First-principles data

Calculations on electrons in TiRhAs (Pnma) with HSE06 + spin-orbit coupling yield a S at carrier concentration 1e+18 cm⁻³ and T = 900 K of 6 μV/K, a S at carrier concentration 1e+19 cm⁻³ and T = 900 K of 5 μV/K, a S at carrier concentration 1e+20 cm⁻³ and T = 900 K of -6 μV/K and a S at carrier concentration 1e+21 cm⁻³ and T = 900 K of -48 μV/K.
In the lab, AgAlSe2 (chalcopyrite, I-42d) shows a density of 5.07 g/cm³ (X-ray). Calculations on silver aluminum diselenide (AgAlSe2) (P-4m2) with r²SCAN+rVV10 yield a formation energy relative to the convex hull of 36 meV atom⁻¹, a cohesion energy of 3.76 eV/atom and a theoretical density of 5.01 g/cc.
Calculations on HP-divanadyl pyrophosphate with r²SCAN+U and HSE06 yield a static dielectric constant κ of 8.
Calculations on indium(II) sulfide (InS) (R3m) with HSE06 yield a high-frequency dielectric constant of 9.57, an index of refraction of 3.09, a linear birefringence of 0.164, a below-bandgap Fresnel reflectance of 0.262 and an electronic contribution to the polarizability of 8.55 Å³ per formula unit.
With r²SCAN and r²SCAN+rVV10, we obtain for Ga2Te2Se (Cc) a high-frequency dielectric constant of 8.64, an ionic dielectric constant of 3.29, an index of refraction of 2.94, a linear birefringence of 0.154, a below-bandgap Fresnel reflectance of 0.242 and an electronic contribution to the polarizability of 25.2 Å³ per formula unit.
With r²SCAN+rVV10 and HSE06, we obtain for protactinium(IV) chloride (PaCl4) (I4_1/amd) a static dielectric constant κ of 11.
Calculations on Cs2VF6 (cesium vanadium fluoride) (Immm) with r²SCAN+U yield an ω_max of 655 cm⁻¹, a highest zone-center longitudinal optical phonon frequency of 655 cm⁻¹, a mean phonon frequency of 231 cm⁻¹, a Debye temperature from the mean lattice vibrational frequency of 443 K, a largest phonon band gap of 129 cm⁻¹ and a ZPVE of 43.0 meV atom⁻¹.
With r²SCAN, we obtain for the O 1s core level of keatite (SiO2) (P43212) (reference: IrO2, in space group 136) a BE relative to the VBM of 529.56 eV, a core-level shift of -0.44 eV, an initial-state contribution to the core-level shift of -3.93 eV and a screening contribution to the core-level shift of 3.49 eV.
With r²SCAN + spin-orbit coupling, we obtain for electron carriers in Ga2TeSe2 (Cc) a S at carrier concentration 1e+18 cm⁻³ and T = 900 K of -648 μV/K, a S at carrier concentration 1e+19 cm⁻³ and T = 900 K of -452 μV/K, a S at carrier concentration 1e+20 cm⁻³ and T = 900 K of -272 μV/K and a S at carrier concentration 1e+21 cm⁻³ and T = 900 K of -140 μV/K.
Calculations on BiScSe3 (P21/m) (at 600 K) with r²SCAN+rVV10 yield a grain-interior phonon thermal conductivity parallel to a at 100 nm grain size of 0.63 W m⁻¹ K⁻¹, a single-grain lattice thermal conductivity κl (b axis, 100 nm grain) of 1.2 W m⁻¹ K⁻¹ and a κL along c in a single 100 nm grain of 0.52 W m⁻¹ K⁻¹.
As measured, PbZr0.75Ti0.25O3 (alloy) has a static permittivity of 380 (ceramic, doped with 1 mol% Nb2O5). Calculations on PZT 75/25 (Pb4Zr3TiO12) (Pm) with r²SCAN yield a static dielectric constant κ of 64.
With r²SCAN+U, we obtain for NiCoMnF6 (nickel cobalt manganese fluoride) (P4_2nm) an ω_max of 522 cm⁻¹, a highest zone-center longitudinal optical phonon frequency of 521 cm⁻¹, a mean phonon frequency of 267 cm⁻¹, a Debye temperature from the mean lattice vibrational frequency of 512 K, a largest phonon band gap of 0 cm⁻¹ and a ZPVE of 49.7 meV atom⁻¹.